Cs₃NaO₈Os₂ (P-3m1, no. 164) by r²SCAN -> formation energy per atom -1.50 eV atom⁻¹
LaCoGeSi (P21/m) by r²SCAN -> formation energy per atom -0.71 eV atom⁻¹
Al₂Ba₃Sn₂ (Immm, no. 71) by r²SCAN -> formation energy per atom -0.64 eV atom⁻¹
CsPbIBr2 (P4/mbm) by r2SCAN+rVV10 -> formation energy per atom -1.37 eV atom⁻¹
In₂MnO₆Sn (R-3, no. 148) by r2SCAN+U -> formation energy per atom -1.87 eV atom⁻¹
RbInHfCl6 (P-31c) by r2SCAN+rVV10 -> formation energy per atom -1.96 eV atom⁻¹
CoS₆Ti₃ (P-31c, no. 163) by r²SCAN -> formation energy per atom -1.41 eV atom⁻¹
B₄Gd₂Ir₃Ru₂ (Fmmm, no. 69) by r²SCAN -> formation energy per atom -0.74 eV atom⁻¹
NbO₆PrRa₂ (C2/m, no. 12) by r²SCAN -> formation energy per atom -3.21 eV atom⁻¹
O₁₅Sc₁₆ (R-3m, no. 166) by r²SCAN -> formation energy per atom -3.02 eV atom⁻¹
Ag₂Cu (I4/mmm, no. 139) by r²SCAN -> formation energy per atom 0.06 eV atom⁻¹
Sc3Pd4In (R-3m) by r²SCAN -> formation energy per atom -0.89 eV atom⁻¹